compound  symmetry  theory  remark  excess enthalpy over a mechanical mixture of P42/mnm InBi and P42/mnm InP [meV per atom]
In8Bi3P5  #5  r²SCAN  doubtful: the cell and its end members may not have kept one structure  80.67
In4BiP3  Imma  GGA-PBEsol  -  53.40